Simulation summary

Compound  Space group  Theory  Remark  Result
Eu2H3I  P-3m1  r2SCAN+U  -  Curie Weiss temperature 17 K
Bi2Eu2KRb  P4mm  r2SCAN+U  -  Curie Weiss temperature -17 K
Fe2GeO5  P-1  r2SCAN meta-GGA  -  Curie Weiss temperature -320 K
MoCoRu2  P4/mmm  r2SCAN meta-GGA  The state that began with all its spins parallel has moments of quite other sizes, and lies 10 meV per spin above this order in r2SCAN, which is far less than in the model. So its spins don't follow the model, and none of these values can be relied on  Curie Weiss temperature 31 K; fastest magnon speed 86 km/s; slowest magnon speed 63 km/s
CrFe2O5  C2/c  r2SCAN meta-GGA  -  Curie Weiss temperature -762 K
InVHfC  P6_3mc  r2SCAN meta-GGA  -  Curie Weiss temperature 110 K
GaMn4Mo  F-43m  r2SCAN meta-GGA  -  Curie Weiss temperature -616 K
GaVTi2  P4/mmm  r2SCAN meta-GGA  -  Curie Weiss temperature 68 K
LaCoSi  P4/nmm  r2SCAN meta-GGA  With all its spins parallel, the crystal lies 3.3 meV per spin above this order in r2SCAN+rVV10, which is far less than in the model. So its spins don't follow the model, and none of these values can be relied on  Curie Weiss temperature -46 K
Pt2CoSc4  R-3m  r2SCAN meta-GGA  -  Curie Weiss temperature -98 K
MoOF2  Immm  r2SCAN meta-GGA  -  Curie Weiss temperature 630 K
MgV2Ir3  P4/mmm  r2SCAN meta-GGA  -  Curie Weiss temperature 242 K